Calculated properties

cubic GaCo2Ge [Fm-3m], (110)-oriented surface, 4.0 Å slab; DFT-PBEsol; work function: 4.91 eV
trigonal TiCr2Ag2Se6 [P-31m], (10-10)-oriented surface, 16.3 Å slab; HSEsol (remark: doubtful: this k-mesh is coarse for a metal); electron affinity: 4.92 eV
orthorhombic Pt7ZrGe2 [Fmmm]; DFT-PBEsol; density of states within about 0.4 eV of the Fermi level: 0.281 states/eV per atom
monoclinic Sn3TaS4Se4 [Pm], 2D sheet, 3 ML; N12 (remark: doubtful); work function: 5.21 eV
rhombohedral FeMnBr4 [R-3m], substitutional selenium impurity at the bromine site (Se(Br)) (next to 3 Mn), substitution level 1/16; r²SCAN+rVV10 (remark: doubtful: the cells may be in different spin or electronic states, so their differences needn't come from the stated change); substitution energy: 1.52 eV
triclinic Ga2ZnS2Se2 [P1]; DFT-HSE06; energy of formation: -0.81 eV/atom
monoclinic Ag2Au6Mn [C2/m]; PET-OMat-S (machine-learned potential); energy of formation: -0.09 eV/atom
orthorhombic As2Se3 (diarsenic triselenide) [Pnma]; DFT (LDA) (remark: doubtful: it includes the strain energy of another functional's geometry); energy of formation: -0.07 eV/atom; vs experimental value: As2Se3 (phase not stated): formation enthalpy -102.51 kJ/mol (single crystal, 298.15 K)
AgSbTe2 [P-3m1], neutral Te-on-Ag antisite (site 1 of 2), 36-atom cell, from the pure elements; DFT-PBEsol; defect formation energy: -0.06 eV
orthorhombic GaCd2AgS4 [Pmn2_1]; DFT-HSE06; computed widest gap near the Fermi level: 2.217 eV; computed gap between filled and empty levels: 2.217 eV; vs experimental value: optical gap 2.15 eV (orthorhombic, 300 K)
ordered In0.5Ga0.5S0.5Se0.5, substitutional lead impurity at the gallium site (Pb(Ga)) in a sheet, substitution level 1/9; r²SCAN+rVV10; ionization energy: 5.39 eV
orthorhombic MgO (magnesium monoxide) [Ibam], substitutional arsenic impurity at the oxygen site (As(O)) (site 2 of 3), substitution level 1/24; DFT-PBEsol; net spin moment of the cell: 1 μB; largest spin moment on one atom: 0.348 μB
Na2BeGeSe4 [I-4]; DFT-PBEsol (remark: doubtful); mean electron mass: 1.68 m_e
orthorhombic AgSe3I [Pmna], substitutional sulfur impurity at the selenium site (S(Se)) (3-fold site), substitution level 1/24; DFT-HSE06; computed widest gap near the Fermi level: 2.503 eV; computed gap between filled and empty levels: 2.503 eV
tetragonal CaBa8 [I4/mmm], (100)-oriented surface, 12.8 Å slab; r²SCAN+SOC; density of states within about 0.2 eV of the Fermi level: 1.740 states/eV per atom
hexagonal ZnCuHf [P-6m2], (11-20)-oriented surface, 12.8 Å slab; DFT-r2SCAN; surface energy: 1.95 J/m2
hexagonal ordered K2Mg0.5Cd0.5Sn [P-6m2], (11-20)-oriented surface, 13.0 Å slab; DFT-PBEsol; surface energy: 0.37 J/m2
In4HgTe3 [P2/c], Bi substituting for Te (site 2 of 3), 1 in 12; DFT-PBEsol; density of states within about 0.4 eV of the Fermi level: 0.380 states/eV per atom
rhombohedral Al2HfSc4 [R-3m], (0001)-oriented surface, 7.3 Å slab; DFT-HSE06; work function: 2.93 eV
trigonal Mn2MgO8 [P-3m1], 2D sheet, 3 ML; r²SCAN+D3(BJ); cleavage energy: 0.34 J/m2
orthorhombic ScAsSe [Pnma], (001)-oriented surface, 13.6 Å slab; DFT-PBEsol; computed smallest direct gap: 0.563 eV
trigonal Lu2CAt2 [P-3m1], 2D sheet, 1L nanosheet; OFR2; electron affinity: 4.01 eV
trigonal Sn5Ge2Si5 [P3m1]; DFT (LDA); density of states within about 0.4 eV of the Fermi level: 0.121 states/eV per atom
cubic AuSn3Ta12 [Fm-3]; PET-MAD-S 1.6 (machine-learned potential); transverse speed of sound in a polycrystal: 1.919 km/s; elastic Debye temperature: 243.7 K
Y5InSe4 [I4/m], (110) surface, 12.9 Å film; DFT-PBEsol; density of states within about 0.2 eV of the Fermi level: 0.369 states/eV per atom
tetragonal ordered Hf0.25Zr0.75O2 [P-4m2], substitutional yttrium impurity at the zirconium site (Y(Zr)) (site 1 of 2), doped with 16.7% yttrium; DFT-r2SCAN; lattice constant a: 3.619 Å; lattice constant c: 10.49 Å; mean distance from the doped site to its 4 nearest neighbours: 2.260 Å; change in volume per atom: 2.127 %
CoNiGe [P-62m], (10-10) surface, 11.4 Å film; DFT-PBEsol (remark: doubtful); net moment: 0.18 μB/atom
monoclinic Li3PSO3 [Cm]; DFT-HSE06 (remark: doubtful: it includes the strain energy of another functional's geometry); energy of mixing from Li3PO4 and Li3PS4 in the I-42m structure: 67.33 meV/atom
hexagonal InZnSc [P6_3mc], (11-20)-oriented surface, 4.5 Å slab; HISS (remark: doubtful: it includes the strain energy of another functional's geometry); surface energy: 1.21 J/m2
Sc4C3 [I-43d]; DFT-PBEsol; longitudinal speed of sound in a polycrystal: 7.534 km/s; transverse speed of sound in a polycrystal: 4.366 km/s; elastic Debye temperature: 614.3 K
hexagonal GaZnTa4C2 [P-6m2], (11-20)-oriented surface, 4.6 Å slab; r²SCAN+SOC (remark: doubtful); density of states within about 0.2 eV of the Fermi level: 0.494 states/eV per atom
Y2CI2, substitutional hafnium impurity at the yttrium site (Hf(Y)) in a sheet, substitution level 1/14; r²SCAN+D3(BJ); substitution energy: 0.61 eV